Computed values

Formula  System  Method  Remark  CBM depth below vacuum [eV]
Sn2GeS6  isolated sheet  r2SCAN  -  5.33
BiSbSe2Te  isolated sheet  PBE  -  4.61
titanium chromium chloride TiCrCl6  isolated sheet  PBE  -  4.87
CoBr2  sheet  MS2  -  5.00
GaTe  sheet  PBE  -  3.74
BiPS3  isolated sheet  HSE06@PBE  -  4.56
manganese chloride MnCl2  isolated sheet  LDA+U  -  3.70
BiSbTe3  isolated sheet  RPBE+D3  -  4.29
WSeTe  isolated sheet  LDA  doubtful  4.06
tungsten molybdenum sulfide WMoS4  isolated sheet, +0.75% in-plane uniaxial strain perpendicular to the shortest lattice vector  HSE06  -  4.12
ZrSSe  isolated sheet  r2SCAN  doubtful  5.71
TiSSe  isolated sheet, lattice parameters set to SnSSe values  PBEsol  doubtful  5.39
In2ClBr  isolated sheet  PBE  doubtful  2.62
tin zinc oxide Sn2ZnO3  isolated sheet, ε_biax = +4% in plane  vdW-DF-C09  doubtful: it relaxed to a cell whose proportions differ from the given one's by over 8%  2.60
WSeS  sheet  PBEsol+SOC  doubtful  3.70
Bi2Sb2SeS3Te2  isolated sheet  PBE  doubtful  4.79
HgPSe2S  isolated sheet  r2SCAN  -  4.17
SnS  sheet, +1.5% biaxial strain in its plane  LDA  -  3.45
Mo2S3Se  isolated sheet  AM05  doubtful  3.89
Bi3SbTe6  isolated sheet, ε_biax = -1.2% in plane  HSE06  -  4.01
lead tin oxide PbSnO2  isolated sheet, ε_biax = +1.6% in plane  LDA  -  2.64
GeSnS2Se2  sheet, -2.4% uniaxial strain along a shortest lattice vector  r2SCAN  -  5.58
tin platinum sulfide SnPtS4  isolated sheet, ε_biax = +1% in plane  TPSS  -  4.86
aluminum nitride AlN  isolated sheet  PBE  -  1.93